DFT results

formula & case & method & remark & result \\
\hline
B(ads) on Ir(211) & - & optB88-vdW//rev-vdW-DF2 & the same calculation in rev-vdW-DF2 missed its lab check & formation energy (against BH3(g) and H2(g)) -1.98 eV \\
interstitial O in amorphous InGaZnO4 of low density (5.24 g/cm³) & at a site where it rests at charge 0 as a peroxide ion, with O bonded to Ga at 1.86 Å, In at 2.18 Å, and O bonded to Zn at 2.02 Å, In at 2.18 Å & DFT (r2SCAN) & a learned potential made the glass; not checked against measurements, and a related check on crystals missed; a single hole may be bound too weakly; one site in one model & effective correlation energy U -0.39 eV \\
amorphous phase of In-Ga-Zn-O with 1:4:1 cation stoichiometry & Ga atom (bonded to 4 O; 2.92 Å from the defect) at an O vacancy (charge +2; the missing O was bonded to 1 In and 2 Ga; nearest metals Ga at 2.4 Å, In at 2.5 Å, Ga at 2.9 Å, Ga at 2.9 Å and Ga at 3.3 Å) & LAK on r2SCAN geometries & such values missed their lab check; a learned potential made the glass & quadrupole coupling C_Q of ⁷¹Ga 54.7 MHz \\
pristine Cu(111) & reaction AlMe2(OiPr) → AlMe(OiPr)* + Me* (AlMe2(OiPr) = isopropoxodimethylaluminium) at a full inhibitor layer of acetylacetone (enol) (bound by Hacac → C5H7O2* + ½ H2; 2.7 per nm²), 1.48 nm² cell & rev-vdW-DF2//r2SCAN+rVV10 & not checked against measurements; the inhibitors move aside, over an unknown barrier; the top may be a constrained point on the way into the layer & transition-state energy (relative to the separated reactants) -0.08 eV; shift of the transition-state energy by the inhibitor (inhibited less uninhibited surface, each at its best site) 0.66 eV \\
SiGe model cluster SiF$_3$-GeH$_3$ at the second transition state of its silicon–germanium bond scission by HF in aqueous medium & 3 further explicit waters, etchant at 1 mol/L, associative path; at this point: Si-Ge breaks & B3LYP-D4/C-PCM & - & Si-Ge distance (bond to the leaving group) 3.283 Å; magnitude of the imaginary frequency 123 cm-1 \\
amorphous In-Zn oxide (In:Zn = 1:1) & In atom (bonded to 5 O; 3.89 Å from the defect) at interstitial H (charge -1; as a hydroxyl; nearest metals In at 2.6 Å, In at 2.7 Å, In at 2.7 Å, Zn at 2.9 Å and Zn at 3.1 Å) & LAK on r2SCAN geometries & such values missed their lab check, which had only other elements; a learned potential made the glass; metals trap two of the electrons, and in HSE06 such forms are almost never as stable as charge +1; includes a lasting rearrangement of the glass & quadrupole coupling C_Q of ¹¹⁵In -229 MHz \\
amorphous Al$_2$O$_3$ with 7.2×10¹⁴ OH/cm² & reaction O-[C4H12NSi]* + MoF6 → O-MoF5* + [C4H12NSi]F at a full inhibitor layer of bis(dimethylamino)dimethylsilane (bound by SiMe2(NMe2)2 + H* → SiC4H12N* + C2H7N; 1.8 per nm²), 1.11 nm² cell, gas at 10 Pa & transition-state theory on HSE06-D3(BJ)//r2SCAN+rVV10 & not checked against measurements; an unconfirmed saddle; its electronic state is in doubt; one patch of a glass that a learned potential made; the slab has a lower form; with estimated vibrations & log10 of the net rate per site in s⁻¹, ignoring competing reactions (250 °C) 0.9; log10 of the net rate per site in s⁻¹, ignoring competing reactions (400 °C) 0.6; log10 of the net rate per site in s⁻¹, ignoring competing reactions (550 °C) 0.4 \\
low-cristobalite SiO$_2$(101) carrying 4.9 single silanol (≡Si–OH) sites per nm² & etch step (*O)3Si(SH) + HCl(g) → (*O)3SiCl + H2S(g) (HCl replacing SH), 1.63 nm² cell & r2SCAN+rVV10 & - & length of the new Si-Cl bond in the product 2.04 Å \\
the reaction NH* → H* + N* on Si-terminated C54-TiSi2(111) & - & r2SCAN+rVV10//rev-vdW-DF2 & the same calculation in rev-vdW-DF2 missed its lab check & activation barrier from the adsorbed reactant 1.33 eV \\
N-doped amorphous Ga-Zn-O (one N_O, Ga:Zn = 2:1) & at an O site originally bonded to Ga at 1.85 Å, Ga at 1.90 Å, Ga at 1.90 Å & HISS & a learned potential made the glass; not checked against measurements, and a related check on crystals missed; a single hole may be bound too weakly; one site in one model & effective correlation energy U -0.37 eV \\
gas-phase dissociation SeMe(SH)⁻ → SeMe + SH⁻ & - & ωB97M-V//ωB97X-D3(BJ) & not checked against measurements & dissociation energy at 0 K 0.73 eV \\
free-standing monolayer 1T-TiS2 with two S vacancies, one in each face and as close as they can be & in a periodic sheet of 46 atoms & r2SCAN+rVV10 & - & work function 5.61 eV \\
lone titanium (Ti) atom on free-standing pristine monolayer 1H-MoS$_2$, lattice stretched 2% in both in-plane directions & - & rev-vdW-DF2 on r2SCAN+rVV10 geometries & the same calculation in r2SCAN+rVV10 missed its lab check & binding energy (at its deepest site, against the free atom, positive if bound) 2.74 eV; energy relative to the free atom (at the transition state for passing through) -1.82 eV \\
one N atom replacing one O atom in amorphous In-Ga-Zn oxide (In:Ga:Zn atomic ratio 3:1:2) & at an O site originally bonded to In at 2.03 Å, In at 2.05 Å, In at 2.08 Å & HISS & a learned potential made the glass; not checked against measurements, and a related check on crystals missed; a single hole may be bound too weakly; one site in one model & transition level below conduction band (+1/0) 2.28 eV; transition level below conduction band (0/-1) 0.32 eV; transition level above valence band (+1/0) 0.83 eV; transition level above valence band (0/-1) 2.80 eV \\
Si$_{22}$C$_{22}$O$_{33}$H$_{66}$ model of organosilicate glass (SiCOH) with a methyl-to-silicon ratio of 1 & one H2O molecule, at one cell's lowest site, centred 2.51 Å from the nearest atom of the undisturbed glass, closest contact H to O 2.07 Å & r2SCAN+rVV10 & not checked against measurements; the glass is a bond-switching model & solution energy (from the free gas, negative if bound) -0.58 eV; zero-point correction to the solution energy 0.09 eV \\
dissociation of gaseous Ir(NO) into Ir and NO & - & PBE0-D3(BJ)//ωB97X-D3(BJ) & not checked against measurements; includes a large, rough spin-orbit shift & bond dissociation energy at 0 K 2.66 eV \\